DFT results

rMS-RPBEl gives the (010) surface of TiPt (Pnma, orthorhombic) (film thickness 8.9 Å) a work function of 4.6 eV. HSE06+D3(BJ) predicts that a two-dimensional (2D) nanosheet of OsOCl2 (Immm, orthorhombic) (1 ML) (remark: doubtful) has a work function of 5.3 eV. DFT-r2SCAN predicts that the (11-20) surface of La2Ni2GeSi (P-6m2) (6.1 Å film) has a work function of 3.3 eV. DFT-HSE06 predicts that the (100) surface of SrRuIrGa2 (I-4m2, tetragonal) (film thickness 8.5 Å) has a work function of 3.9 eV. r²SCAN+D3(BJ) gives the (10-10) surface of Zr2Ga (P6_3/mmc, hexagonal) (film thickness 8.3 Å) a work function of 3.8 eV. DFT (LDA) gives the (110) surface of Sn3Se4 (C2/m, monoclinic) (film thickness 11.5 Å) a work function of 4.9 eV. HISS gives the (010) surface of In3Se4 (C2/m, monoclinic) (film thickness 9.9 Å) a work function of 4.7 eV. mBEEF predicts that the (100) surface of CaRhSi (P4/nmm, tetragonal) (film thickness 4.1 Å) has a work function of 3.4 eV. DFT-PBEsol gives the (100) surface of Nb2S (C2/m) (20.4 Å film) a work function of 4.0 eV. DFT-HSE06 predicts that a (110)-oriented film of BaCa2Mg (approximately 12 Å thick, indexed in the unit cell of the ordered structure) has a work function of 2.7 eV. DFT (LDA) gives the (100) surface of TiNiGeSi (Pmn21) (7.7 Å film) a work function of 4.5 eV. HSE12s predicts that the (101) surface of Ti6C2N (P42/mnm) (8.7 Å film) has a work function of 3.3 eV.